DFT results

| Formula | Space group | System | Functional | Energy relative to the unstrained cell [meV/atom] | Mean in-plane stress, positive in tension [GPa] |
|---|---|---|---|---|---|
| orthorhombic Ti5Cu6Al | No. 71 | ε_biax = +1.6% in the (010) plane, all other strains zero | CHGNet 0.3.0 (machine-learned potential) | 5.022 | 3.416 |